DFT results

InGaN2 (R-3m), +3% uniaxial strain along [0001] by SevenNet-l3i5 (machine-learned potential) -> cell volume per atom 11.6 Å³ per atom